## LiIn5Se8 (space group P4332)
r2SCAN+rVV10 results
E_f: -0.76 eV per atom

## CsLuSc2Zr2N6 (space group P-3m1, #164)
r2SCAN results
E_f: -1.77 eV per atom

## ZnNi2O3(O2) (space group C2/m)
r2SCAN results
E_f: -0.98 eV per atom

## CsThIr4Ge4 (space group P4/mmm)
r2SCAN results
E_f: -0.53 eV per atom

## Ta2BN (space group Cmcm, #63)
r2SCAN results
E_f: -1.02 eV per atom

## CsRbSiTe3 (space group P-1)
PBEsol results
E_f: -0.65 eV per atom

## Sc3AsS3 (space group P4_1, #76)
r2SCAN results
E_f: -1.99 eV per atom

## Ag2SnF6 (space group P-31m)
r2SCAN+rVV10 results
E_f: -2.09 eV per atom

## Ca2MgN2 (space group Cmc2_1, #36)
r2SCAN results
E_f: -0.91 eV per atom

## NaTi2(AsO4)3 (space group R-3c)
r2SCAN results
E_f: -2.09 eV per atom

## NdRuO3 (space group Pnma, #62)
r2SCAN results
E_f: -2.37 eV per atom

## CrTaN2 (space group P6_3/mmc, #194)
r2SCAN results
E_f: -1.08 eV per atom

## Mn9Si2B8 (space group Immm, #71)
r2SCAN results
E_f: -0.37 eV per atom

## strontium selenite (space group P2_1/c, #14)
r2SCAN+rVV10 results
E_f: -2.10 eV per atom
lab value: SrSeO3 (phase not stated): formation enthalpy -250.4 kcal/mol (298 K)

## Zr2Ti2N3 (space group R-3m)
r2SCAN results
E_f: -1.70 eV per atom

## TiV2O4(OH)2 (space group P2_1/c, #14)
r2SCAN+U results
E_f: -2.33 eV per atom

## Rb4SnGeSi2 (space group I-4, #82)
r2SCAN+rVV10 results
E_f: -0.22 eV per atom

## NiPb2 (space group I4/mcm)
r2SCAN results
E_f: 0.14 eV per atom

## La6ThZr7N14 (space group R-3, #148)
r2SCAN results
E_f: -1.76 eV per atom

## CdSc7In8Te16 (space group C2/m, #12)
r2SCAN+rVV10 results
E_f: -0.91 eV per atom

## K7SmIrTa7O24 (space group P1, #1)
r2SCANh results
E_f: -2.85 eV per atom

## tin(II) sulfide (space group R3, #146)
r2SCAN+rVV10 results
E_f: -0.47 eV per atom
lab value: SnS (Pnma): formation enthalpy -24 kcal/mol (298 K)

## Ba15Sr8EuAs16 (space group P1)
r2SCANh results
E_f: -1.33 eV per atom

## Ag2InBSe4 (space group I-4)
r2SCAN results
E_f: -0.33 eV per atom